{"compound": "bond scission step CF3C(O)CHC(CF3)O* → CF2C(O)CHC(CF3)O* + F* on Ru(0001)", "system": "hfac: hexafluoroacetylacetonate", "method": "RPBE//rev-vdW-DF2", "remark": "not checked against measurements", "reaction energy (each species adsorbed separately) [eV]": -0.45}
{"compound": "dried a-SiO2 with strained, exposed Si sites and 1.4 free OH/nm²", "system": "reaction O-H* + PH3 → O-PH2* + H2, 1.45 nm² supercell", "method": "r²SCAN+rVV10", "remark": "not checked against measurements; one patch of a glass that a learned potential made; other bonds change too; the slab has a lower form", "reaction energy (from the separated reactants to the adsorbed products) [eV]": 0.14, "reaction energy (from the separated reactants to the separated products) [eV]": 0.16, "desorption energy of the gaseous product [eV]": 0.02}
{"compound": "Mo (110), bare", "system": "reaction [C4H9S]* + HfCl4 → Cl* + [C4H9S]HfCl3 at a full inhibitor layer of butanethiol (bound by BuSH → C4H9S* + ½ H2; 5.9 per nm²), 1.54 nm² supercell", "method": "optB88-vdW//r²SCAN+rVV10", "remark": "not checked against measurements", "reaction energy (from the separated reactants to the separated products) [eV]": 2.59}
{"compound": "the reaction CH2OH* → HCHO* + H* on Si-terminated MnP-type RhSi(011) (axes b < a < c)", "method": "r²SCAN+rVV10//rev-vdW-DF2", "remark": "not checked against measurements", "reaction energy (each species adsorbed separately) [eV]": -0.54}
{"compound": "Si(100) 2×1 with both atoms of every dimer bearing one H", "system": "etch step (*O)(*Si)(*SiH)SiH + F2(g) → (*O)(*Si)SiHF + *SiHF (F2 breaking the Si-Si dimer bond; O inserted in one of its back bonds), 1.18 nm² surface cell", "method": "ωB97M-V//r²SCAN+rVV10 with a CCSD(T) cluster correction", "remark": "not checked against measurements", "reaction energy (from the separated reactants to the product) [eV]": -8.49}
{"compound": "surface reaction Co(CO)3(ad) → Co(CO)2(ad) + CO(ad) on Si-terminated CoSi2(111) after deposition of 16.1 Si atoms/nm²", "system": "surface cell area 1.12 nm²", "method": "rev-vdW-DF2", "remark": "this method puts whole depositions too far uphill", "reaction energy (each species adsorbed separately) [eV]": -0.03}